Computed values

[r²SCAN+SOC] orthorhombic K2Ni3S4 [Fddd, no. 70]: magnitude of the valence-band spin splitting = 0.00 meV, valence-band spin-splitting strength αv = 0.00 eV Å, CB spin splitting = 0.00 meV, spin-splitting coefficient αCB = 0.00 eV Å